Calculated properties

PET-OMat-S (machine-learned potential) run on MnGe2SeTe2 in P3m1 (remark: not the ground state; doubtful: it includes the strain energy of another functional's geometry) finished: ΔE_f = -0.13 eV per atom
HSE06 run on CdTe6Zn5 in #156 finished: computed lowest direct band-gap energy E_dir = 1.880 eV